Computed values

Q: What does r2SCAN+rVV10 give for C10H14Cl2CoN2O2 [#2]?
A: The K_0 is 20 GPa.

Q: What does r2SCAN+U give for SrNi2P2O8 [#2]?
A: The Ni 3d PDOS per atom integrated over occupied states is 8.2, the band center ε_3d − E_VBM of occupied Ni states is -2.58 eV, the P 3p PDOS per atom integrated over occupied states is 1.0, the band center ε_3p − E_VBM of occupied P states is -5.39 eV, the O 2p PDOS per atom integrated over occupied states is 5.1 and the band center ε_2p − E_VBM of occupied O states is -3.17 eV.

Q: What does r2SCAN+rVV10 give for Ba6Pt2As [C2/m]?
A: The plasma frequency ω_p is 1.51 eV, the Fermi velocity v_F (rms) is 2.99 ×10⁵ m/s, the product of resistivity and mean free path is 67.9 ×10⁻¹⁶ Ω m², the lowest plasma frequency ω_p is 1.33 eV, the ω_p,max is 1.61 eV and the resistivity × MFP along the best axis is 61.4 ×10⁻¹⁶ Ω m².

Task: estimate the r2SCAN result for ZnHfMg14 [#187].
Answer: mean Bader effective charge Q_B of Mg 0.63 e, mean Bader effective charge Q_B of Hf -6.29 e and mean Bader effective charge Q_B of Zn -2.27 e

Q: What does r2SCAN give for Au4CuSi [#2]?
A: The partial DOS of Cu 3d states at E_F per eV and Cu atom is 0.094, the partial DOS of Au 5d states at E_F per eV and Au atom is 0.080 and the partial DOS of Si 3p states at E_F per eV and Si atom is 0.38.

Q: What does HSE06 give for RbGd2AgS4 [Cmcm]?
A: The calculated direct gap E_g^dir is 2.36 eV.

Q: What does r2SCAN give for Ga2Pd8S [#12]?
A: The mean atomic volume is 14.9 Å³/atom.

Task: estimate the r2SCAN result for GaSr [#63].
Answer: real part ε_1 of the complex permittivity for 633 nm light -0.40 and imaginary part of the dielectric function at 633 nm 15

Q: What does r2SCAN give for PdGaRhO6 [P42nm]?
A: The hole effective mass in the ab plane is 3.5 m_0 and the m_h* (∥ c) is 7.1 m_0.

Task: estimate the r2SCAN result for Zn6RhNiBa2 [#166].
Answer: mean Bader effective charge Q_B of Ba 1.22 e, mean Bader effective charge Q_B of Ni -0.68 e, mean Bader effective charge Q_B of Rh -1.07 e and mean Bader effective charge Q_B of Zn -0.12 e

Task: estimate the r2SCAN+U result for MgMn4Si8O22 [P1].
Answer: K_0 75 GPa

Task: estimate the r2SCAN result for Hf6In2Al [P-62m].
Answer: calculated bandgap energy 0.00 eV